Simulation summary

- baddeleyite-type HfO2, Nb at the Hf position paired with an interstitial H atom, spin state with total moment 0 μB for defect charge 0 and 1 μB for defect charge -1: HSE06 + one-dimensional multiphonon theory (remark: such values missed their lab check badly, and real capture can be far faster) direct multiphonon electron capture cross-section at room temperature, charge state 0 1.6e-15 cm², direct multiphonon electron capture cross-section at 150 K, charge state 0 1.6e-15 cm², direct multiphonon electron capture cross-section at 450 K, charge state 0 1.8e-15 cm², Cn (300 K, direct multiphonon capture, defect charge q = 0 before capture) 1.5e-08 cm³/s, apparent activation energy for thermally activated electron capture, from σn(T) near 300 K, capture at charge 0 0.01 eV